Computed values

crystal, space group, case, method, remark, result
Ru in place of one Si atom 6.1 Å below the Si-terminated CoSi2(111) surface, -, -, r2SCAN+rVV10 on rescaled rev-vdW-DF2 geometries, the same calculation in rev-vdW-DF2 missed its lab check on pure metals; the thin clean slab is slightly more stable with its upper planes slid, "substitution energy E_sub (Ru on the Si site, elemental solid reference states) 0.43 eV"
the reaction NH* → H* + N* on Si-terminated PtSi(011) (axes b < a < c), -, -, rev-vdW-DF2, not checked against measurements; the surface itself rearranges, ΔE_rxn (species adsorbed separately) 0.66 eV
zinc-blende gallium phosphide, No. 216, "V(P), charge -2, spin 1/2, about C2 symmetry, nucleus: P with 4 Ga at 2.34 to 2.41 Å, 2.41 Å from the atom with the most spin, mean of 2 alike", HSE06, this charge is never the stable one, N↑ − N↓ in the atom's Voronoi cell 0.037 electrons; PAW-sphere s spin population of the atom 0.004 electrons; local p-channel spin population (PAW-sphere projection) 0.015 electrons; d-orbital spin population in the atom's PAW sphere 0.001 electrons
polar o-HfO2 with 6.25% of the cations replaced by Ti, -, "epitaxial constraint: polar phase (001), biaxial strain +3%, orientation of lowest energy for this phase, 1 SQS, Hf30Ti2O64", r2SCAN, not checked against measurements, "min(a_pc, b_pc, c_pc) 4.953 Å; intermediate pseudocubic lattice parameter 5.161 Å; longest pseudocubic lattice parameter 5.399 Å"
gaseous pivalic acid (tBuCOOH), -, "O atom (bonded to H and C), isolated, in vacuum", r2SCAN on r2SCAN+rVV10 geometries, -, net Bader charge of the oxygen atom in the ground state -1.18 e; q_Bader(O) with the core hole (hole charge included) -0.68 e
Rh(CH2CHCH2)3* → Rh(CH2CHCH2)2(CH2CHCH)* + H* on Rh(111) precovered with 5.7 NH/nm², -, slab area 1.57 × 10⁻¹⁴ cm² per cell, optB88-vdW//rev-vdW-DF2, "the same calculation in rev-vdW-DF2 missed its lab check on clean surfaces' barriers; the barrier may be too low, as DFT didn't follow the whole path; DFT didn't follow the whole path", activation energy from the adsorbed reactant 1.06 eV
diamond-cubic Ge, Fd-3m, "interstitial C, at the measured lattice, charge +1, C2v symmetry", r2SCAN, -, minimum C-Ge bond distance at the defect in the 64-site cell with one k-point 1.855 Å; net spin magnetic moment 1 μB
the gas-phase dissociative electron attachment e⁻ + InH2(OMe) → InH(OMe)⁻ + H, -, -, ωB97M-V//ωB97X-D3(BJ), not checked against measurements, thermochemical threshold at 0 K 1.14 eV
reaction Ni(Me-amd)2* → Ni(Me-amd)* + Me-amd* on Ni/Si-terminated NiSi(111), -, "Me-amd: N,N'-dimethylacetamidinate", rev-vdW-DF2, this method missed its lab check, "activation energy from the adsorbed reactant 0.20 eV; E_a,app (from the gas-phase reactant) -4.67 eV"
bare (0001) face of ruthenium, -, "reaction AlMe2(OiPr) → AlMe(OiPr)* + Me* (AlMe2(OiPr) = isopropoxodimethylaluminium) at a full inhibitor layer of acetylacetone (enol) (bound by Hacac → C5H7O2* + ½ H2; 2.5 per nm²), less one molecule per cell,, 1.57 nm² of surface per supercell", r2SCAN+rVV10, -, reacting Al–C bond distance at the saddle point 2.05 Å; reacting Al–Ru bond distance at the saddle point 3.14 Å; reacting C–Ru bond distance at the saddle point 3.22 Å
pseudomorphic Fe overlayer on Ir(110), -, 2-ML overlayer, r2SCAN+rVV10, -, work function (WF) 3.89 eV; shortest distance between the first layer and substrate Ir atoms 2.66 Å; mean Bader charge per first-layer atom 0.35 e; magnitude of the Hirshfeld spin moment per top-layer atom 3.29 μB; surface-layer d-band centre with respect to the Fermi level -1.63 eV
anatase titanium dioxide, No. 141, "Fe(Ti), q = -2, S = 2, ~D_2d", PBEsol on HSE06 geometries, -, total spin population on the Fe atoms 3.77 electrons; total spin population on the O atoms 0.56 electrons; total spin population on the Ti atoms -0.33 electrons